First-principles data

neutral Na atom interacting with a neutral Mg atom in vacuum, lowest-energy spin-unrestricted solution found
functional: scalar-relativistic r2SCAN
twice the total spin projection (2S_z) at 0.1 Å: 3
twice the total spin projection (2S_z) at 0.125 Å: 1
twice the total spin projection (2S_z) at 0.15 Å: 1
twice the total spin projection (2S_z) at 0.2 Å: 1
twice the total spin projection (2S_z) at 0.25 Å: 1
twice the total spin projection (2S_z) at 0.3 Å: 1

neutral Nb atom interacting with a neutral W atom in vacuum, lowest-energy spin-unrestricted solution found
functional: scalar-relativistic r2SCAN
twice the total spin projection (2S_z) at 0.8 Å: 1
twice the total spin projection (2S_z) at 0.9 Å: 1
twice the total spin projection (2S_z) at 1 Å: 1
twice the total spin projection (2S_z) at 1.1 Å: 1
twice the total spin projection (2S_z) at 1.2 Å: 1
twice the total spin projection (2S_z) at 1.3 Å: 1

neutral He atom interacting with a neutral In atom in vacuum, lowest-energy spin-unrestricted solution found
functional: scalar-relativistic PBE0
remark: unlike r2SCAN's
twice the total spin projection (2S_z) at 0.35 Å: 1
twice the total spin projection (2S_z) at 0.4 Å: 1
twice the total spin projection (2S_z) at 0.6 Å: 1

neutral Cu atom interacting with a neutral Ge atom in vacuum, lowest-energy spin-unrestricted solution found
functional: scalar-relativistic r2SCAN
twice the total spin projection (2S_z) at 1.3 Å: 3
twice the total spin projection (2S_z) at 1.4 Å: 3
twice the total spin projection (2S_z) at 1.5 Å: 1
twice the total spin projection (2S_z) at 1.6 Å: 1
twice the total spin projection (2S_z) at 1.8 Å: 1
twice the total spin projection (2S_z) at 2 Å: 1

neutral Sc atom interacting with a neutral Hf atom in vacuum, lowest-energy spin-unrestricted solution found
functional: scalar-relativistic r2SCAN
twice the total spin projection (2S_z) at 0.3 Å: 1
twice the total spin projection (2S_z) at 0.35 Å: 1
twice the total spin projection (2S_z) at 0.4 Å: 1
twice the total spin projection (2S_z) at 0.45 Å: 1
twice the total spin projection (2S_z) at 0.5 Å: 1
twice the total spin projection (2S_z) at 0.6 Å: 1

an isolated pair of neutral Cr and Pt atoms, lowest electronic state found, spin-unrestricted
functional: scalar-relativistic r2SCAN
twice the total spin projection (2S_z) at 0.3 Å: 2
twice the total spin projection (2S_z) at 0.35 Å: 2
twice the total spin projection (2S_z) at 0.4 Å: 2
twice the total spin projection (2S_z) at 0.45 Å: 2
twice the total spin projection (2S_z) at 0.5 Å: 2
twice the total spin projection (2S_z) at 0.6 Å: 4

neutral Cr atom interacting with a neutral Tl atom in vacuum, lowest-energy spin-unrestricted solution found
functional: scalar-relativistic Hartree-Fock
remark: unlike r2SCAN's
twice the total spin projection (2S_z) at 2.4 Å: 7
twice the total spin projection (2S_z) at 2.6 Å: 7

neutral Ti atom interacting with a neutral W atom in vacuum, lowest-energy spin-unrestricted solution found
functional: scalar-relativistic LDA
remark: unlike r2SCAN's
twice the total spin projection (2S_z) at 1.5 Å: 0.00
twice the total spin projection (2S_z) at 1.8 Å: 2

neutral Br atom interacting with a neutral Ir atom in vacuum, lowest-energy spin-unrestricted solution found
functional: scalar-relativistic r2SCAN
twice the total spin projection (2S_z) at 0.8 Å: 0.00
twice the total spin projection (2S_z) at 0.9 Å: 0.00
twice the total spin projection (2S_z) at 1 Å: 2
twice the total spin projection (2S_z) at 1.1 Å: 2
twice the total spin projection (2S_z) at 1.2 Å: 2
twice the total spin projection (2S_z) at 1.3 Å: 2

an isolated pair of neutral F and Si atoms, lowest electronic state found, spin-unrestricted
functional: scalar-relativistic r2SCAN
twice the total spin projection (2S_z) at 0.35 Å: 1
twice the total spin projection (2S_z) at 0.4 Å: 1
twice the total spin projection (2S_z) at 0.45 Å: 1
twice the total spin projection (2S_z) at 0.5 Å: 1
twice the total spin projection (2S_z) at 0.6 Å: 1
twice the total spin projection (2S_z) at 0.7 Å: 3

neutral Rh atom interacting with a neutral Sb atom in vacuum, lowest-energy spin-unrestricted solution found
functional: scalar-relativistic r2SCAN
remark: spin-contaminated, so the true ground state's may differ
twice the total spin projection (2S_z) at 0.5 Å: 2
twice the total spin projection (2S_z) at 0.6 Å: 0.00

neutral Nb atom interacting with a neutral Cs atom in vacuum, lowest-energy spin-unrestricted solution found
functional: scalar-relativistic r2SCAN
twice the total spin projection (2S_z) at 2.4 Å: 6
twice the total spin projection (2S_z) at 2.6 Å: 6
twice the total spin projection (2S_z) at 2.8 Å: 6

neutral Kr atom interacting with a neutral Cd atom in vacuum, lowest-energy spin-unrestricted solution found
functional: scalar-relativistic r2SCAN
twice the total spin projection (2S_z) at 2.2 Å: 0.00
twice the total spin projection (2S_z) at 2.4 Å: 0.00
twice the total spin projection (2S_z) at 2.6 Å: 0.00
twice the total spin projection (2S_z) at 2.8 Å: 0.00
twice the total spin projection (2S_z) at 3 Å: 0.00
twice the total spin projection (2S_z) at 3.25 Å: 0.00

an isolated pair of neutral Fe and Co atoms, lowest electronic state found, spin-unrestricted
functional: scalar-relativistic r2SCAN
twice the total spin projection (2S_z) at 1.3 Å: 3
twice the total spin projection (2S_z) at 1.4 Å: 5
twice the total spin projection (2S_z) at 1.5 Å: 5
twice the total spin projection (2S_z) at 1.6 Å: 5
twice the total spin projection (2S_z) at 1.8 Å: 5
twice the total spin projection (2S_z) at 2 Å: 7

neutral Si atom interacting with a neutral Sb atom in vacuum, lowest-energy spin-unrestricted solution found
functional: scalar-relativistic r2SCAN
twice the total spin projection (2S_z) at 1.3 Å: 1
twice the total spin projection (2S_z) at 1.4 Å: 1
twice the total spin projection (2S_z) at 1.5 Å: 1
twice the total spin projection (2S_z) at 1.6 Å: 1
twice the total spin projection (2S_z) at 1.8 Å: 1
twice the total spin projection (2S_z) at 2 Å: 1

neutral Sr atom interacting with a neutral La atom in vacuum, lowest-energy spin-unrestricted solution found
functional: scalar-relativistic r2SCAN
twice the total spin projection (2S_z) at 1.4 Å: 5
twice the total spin projection (2S_z) at 1.5 Å: 5
twice the total spin projection (2S_z) at 1.6 Å: 3
twice the total spin projection (2S_z) at 1.8 Å: 3
twice the total spin projection (2S_z) at 2 Å: 3
twice the total spin projection (2S_z) at 2.2 Å: 3